Simulation summary

- Hf$_{5}$Fe (C2/m, no. 12): SevenNet-l3i5 (machine-learned potential) (remark: without LO-TO splitting) highest zone-center phonon frequency 224 cm⁻¹
- RuW$_{3}$Ni$_{2}$Co$_{2}$Al$_{8}$ (Fmmm, no. 69): MACE-MPA-0 (machine-learned potential) (remark: doubtful: it relaxed to a cell whose proportions differ from the given one's by over 8%; without LO-TO splitting) highest zone-center phonon frequency 344 cm⁻¹
- AuLiS (Cmcm, no. 63): PET-OMAD-S (machine-learned potential) (remark: without LO-TO splitting) highest zone-center phonon frequency 372 cm⁻¹
- Re$_{2}$Co$_{2}$Pd$_{2}$GaAl (P-4m2, no. 115): DFT-PBEsol (remark: without LO-TO splitting) highest zone-center phonon frequency 329 cm⁻¹
- Co$_{2}$NiAl$_{2}$ (R3m, no. 160): EAM (force field) (remark: without LO-TO splitting) highest zone-center phonon frequency 332 cm⁻¹
- Pt$_{4}$Cu$_{3}$Al (I4/mmm, no. 139): MACE-MPA-0 (machine-learned potential) (remark: without LO-TO splitting) highest zone-center phonon frequency 278 cm⁻¹
- MgSnPAs (I212121): PET-OMat-S (machine-learned potential) (remark: without LO-TO splitting) highest zone-center phonon frequency 322 cm⁻¹
- RuCo$_{4}$Al$_{5}$ (Cmmm, no. 65): MACE-MPA-0 (machine-learned potential) (remark: without LO-TO splitting) highest zone-center phonon frequency 389 cm⁻¹